{"compound": "free-standing ZrO₂ slab (parent phase: polar orthorhombic Pca21, orientation: (100), cation layers: 6)", "system": "polar c axis, 1×2 surface cell (51 Å²), unpassivated, 2 Dy_Zr + 1 V_O per cell, Dy in the subsurface (second) cation layer", "method": "one-shot HSE06 on r2SCAN+rVV10 orbitals and geometries", "remark": "not checked against measurements; the doped film is only metastable", "solution energy (taking up bixbyite Dy2O3 and giving off monoclinic ZrO2) [eV per Dy]": 0.485}
{"compound": "freestanding Hf₀.₅Zr₀.₅O₂ membrane with (1̄11) faces and 6 cation layers, derived from the monoclinic P21/c polymorph", "system": "Hf/Zr planar ordering, bare, 2 Dy_Hf and 1 V_O per 44 Å² cell, dopants in the central layers", "method": "r2SCAN+rVV10", "remark": "not checked against measurements", "solution energy (taking up bixbyite Dy2O3 and giving off monoclinic HfO2) [eV per Dy]": 0.728, "magnitude of the change on doping in the vacuum-level step [eV]": 0.16}